Calculated properties

[DFT (LDA)] Sc₃CrO₆ (R3̄, #148): energy of formation = -3.49 eV/atom
[HSEsol] Na₂In₂SiS₆ (Cc, #9): energy of formation = -0.97 eV/atom